formula, symmetry, system, functional, remark, energy of formation [eV]
YSc4AlN6, Cm, "neutral Sc vacancy (site 4 of 4), 24-atom cell, from the pure elements", LDA, doubtful: it includes the strain energy of another functional's geometry, 10.51
Sc2C, R-3m, "neutral Sc interstitial, 36-atom cell, Sc-rich", SevenNet-l3i5 (machine-learned potential), -, 3.85
Hf₆Al₂N, Fm3̄m, "neutral hydrogen interstitial defect (Hᵢ), 36-atom cell, from the pure elements", r²SCAN-L, doubtful: it includes the strain energy of another functional's geometry, -0.46
W₃VS₅Se₃, P3m1, "neutral hydrogen interstitial defect (Hᵢ), 36-atom cell, from the pure elements", r²SCAN+D3(BJ), -, 0.08